First-principles data

[r²SCAN] Sc2HfFe9 (R-3m), neutral Fe-on-Sc antisite, 36-atom cell: DOS within ~0.4 eV of E_F = 0.594 states/eV per atom, spin polarisation of the electronic states near the Fermi level = -15.95 %, net spin magnetisation per cell = 56.76 μB, maximum site-projected spin moment = 2.990 μB
[HSE] Y₇Pt₂Se₂ (Imm2, orthorhombic), neutral Pt monovacancy (V_Pt), supercell size: 33 atoms, reference: pure elements (remark: doubtful: it includes the strain energy of another functional's geometry): energy of formation = 3.90 eV